Computed values

Task: estimate the RPBE on r2SCAN+rVV10 geometries result for a ferroelectric Pca2_1 Hf$_{0.5}$Zr$_{0.5}$O$_{2}$(001) film sandwiched between W(110) electrodes under short-circuit conditions (8 cation planes thick, ordered alloy, bcc W strained to fit the film, single domain, polarization counted from cubic fluorite, with Si in place of all the outermost cations at its top interface) (remark: not checked against measurements; an interface reacted; such voltages were far off in lab checks, mostly with the wrong sign).
Answer: built-in voltage (Φ$_{Bn}$,top − Φ$_{Bn}$,bottom)/q at D = 0 -0.28 V

Task: estimate the LDA on r2SCAN+rVV10 geometries result for a shorted MIM capacitor with a wurtzite Al$_{0.67}$Sc$_{0.33}$N(0001) dielectric and Pt(111) electrodes (8 cation planes thick, ordered alloy with zigzag chains of the rarer cation, fcc Pt strained to fit the film, abrupt single-domain model, with 1/3 N added for each outermost cation at its top interface) (remark: not checked against measurements; such voltages were far off in lab checks, mostly with the wrong sign).
Answer: built-in voltage (Φ$_{Bn}$,top − Φ$_{Bn}$,bottom)/q at D = 0 0.22 V

Q: What does r2SCAN+rVV10 give for a shorted capacitor of polar (Pca21) Hf0.5Zr0.5O2 (111) between Ru(0001) electrodes (6 cation planes thick, ordered alloy, hcp Ru strained to fit the film, abrupt single-domain model, polarization counted from cubic fluorite, with 1/2 O added for each outermost cation at its top interface) (remark: not checked against measurements; such voltages were far off in lab checks, mostly with the wrong sign)?
A: The built-in voltage (Φ$_{Bn}$,top − Φ$_{Bn}$,bottom)/q at D = 0 is 0.38 V.